DFT results

Within DFT-r2SCAN, Mg8Pt2Ge (C2/m) is found to have an ε2 at 3 eV excluding the intraband (Drude) term of 10 and an ε2 at 5 eV excluding the intraband (Drude) term of 4.2.